Computed values

TiSi$_{2}$ (titanium disilicide) [Cmcm], C49 structure with a < c < b, stretched along [001] under uniaxial stress; r2SCAN; distance between the Si-Si neighbours that the load stretches most (at 0% tensile strain): 2.507 Å; distance between the Si-Si neighbours that the load stretches most (at 1% tensile strain): 2.516 Å; distance between the Si-Si neighbours that the load stretches most (at 2.5% tensile strain): 2.530 Å; distance between the Si-Si neighbours that the load stretches most (at 5% tensile strain): 2.556 Å; distance between the Si-Si neighbours that the load stretches most (at 7.5% tensile strain): 2.581 Å; distance between the Si-Si neighbours that the load stretches most (at 10% tensile strain): 2.606 Å
NbSi2 [P6222], C40 structure, in tension along [2-1-10], other stresses relaxed; r2SCAN; distance between the Si-Si neighbours that the load stretches most (at 0% tensile strain): 2.840 Å; distance between the Si-Si neighbours that the load stretches most (at 1% tensile strain): 2.870 Å; distance between the Si-Si neighbours that the load stretches most (at 2.5% tensile strain): 2.914 Å; distance between the Si-Si neighbours that the load stretches most (at 5% tensile strain): 2.987 Å; distance between the Si-Si neighbours that the load stretches most (at 7.5% tensile strain): 3.063 Å; distance between the Si-Si neighbours that the load stretches most (at 10% tensile strain): 3.141 Å
Si (elemental silicon) [Fd$\bar{3}$m], ordered alloy with N substituting for 1 of 16 Si atoms, Si$_{15}$N (R3m), uncharged cell, pure shear stress on (111) along [11$\bar{2}$], other stresses zero; r2SCAN (remark: the structure may change to another form before the highest stress; the cell distorts with no load, and only one orientation of that was followed); distance between the Si-Si neighbours that the load stretches most (at 16.6% shear strain): 2.443 Å; distance between the Si-Si neighbours that the load stretches most (at 20.1% shear strain): 2.455 Å; distance between the Si-Si neighbours that the load stretches most (at 23.6% shear strain): 2.467 Å; distance between the Si-Si neighbours that the load stretches most (at 27.1% shear strain): 2.479 Å; distance between the Si-Si neighbours that the load stretches most (at 30.6% shear strain): 2.493 Å; distance between the Si-Si neighbours that the load stretches most (at 34.1% shear strain): 2.507 Å
NiSi$_{2}$ (nickel disilicide) [Fm$\bar{3}$m], fluorite, sheared on the (001) plane in the [100] direction, all other stresses relaxed to zero; r2SCAN; distance between the Si-Si neighbours that the load stretches most (at 17.5% shear strain): 2.882 Å; distance between the Si-Si neighbours that the load stretches most (at 19.2% shear strain): 2.921 Å; distance between the Si-Si neighbours that the load stretches most (at 20.1% shear strain): 2.942 Å; distance between the Si-Si neighbours that the load stretches most (at 21% shear strain): 2.962 Å; distance between the Si-Si neighbours that the load stretches most (at 24.5% shear strain): 3.032 Å; distance between the Si-Si neighbours that the load stretches most (at 28% shear strain): 3.104 Å
HfSi$_{2}$ (hafnium disilicide) [Cmcm], C49 structure with c < a < b, shearing of (100) planes toward [001], other stresses fully relaxed; r2SCAN (remark: past the first instability in r2SCAN); distance between the Si-Si neighbours that the load stretches most (at 14% shear strain): 2.807 Å; distance between the Si-Si neighbours that the load stretches most (at 17.5% shear strain): 2.881 Å; distance between the Si-Si neighbours that the load stretches most (at 21% shear strain): 2.959 Å; distance between the Si-Si neighbours that the load stretches most (at 24.5% shear strain): 3.039 Å; distance between the Si-Si neighbours that the load stretches most (at 28% shear strain): 3.124 Å